compound  system  method  remark  result
amorphous gallium zinc oxide with an atomic Ga:Zn ratio of 5:1  Ga atom (bonded to 5 O at 1.86 to 2.04 Å) (the lower in coupling of 2 such), quenched sample no. 8, free of defects  HSE06 on r2SCAN geometries  such values missed their lab check; a learned potential made the glass; the sign means little, as η is near 1  quadrupole coupling C_Q of ⁷¹Ga -16.7 MHz
clean Si0.5Ge0.5(100)-p(2×2) surface with buckled dimers  one impact of a neutral 50 eV Ar atom, incident along the normal, aimed at a point 0.1 Å from the highest atom, which is Ge, on a line that passes 0.09 Å from Ge at the top and 1.84 Å from Ge 1.7 Å below the top, slab at 0 K, at the moment of the greatest force on the projectile  RPBE on r2SCAN geometries  not checked against measurements; one trajectory, not a mean  potential energy (relative to the slab at rest and the projectile far away) 31.76 eV